DFT results

Task: estimate the r²SCAN result for an O atom (bonded to 1 Ga and 2 Zn at 1.79 to 1.99 Å) in amorphous InGaZnO4 of low density (5.53 g/cm³) (defect-free, quenched sample 3) (remark: such values missed their lab check; a learned potential made the glass).
Answer: NQCC C_Q for ¹⁷O 4.90 MHz and quadrupole asymmetry parameter η 0.70